DFT results

monoclinic La$_{2}$Pb$_{2}$SO$_{3}$Cl$_{2}$ in #6
functional: PBEsol
formation enthalpy: -2.09 eV/atom

Ti3Mo4 in R-3m
functional: HSE06
remark: doubtful: it includes the strain energy of another functional's geometry
formation enthalpy: -0.07 eV/atom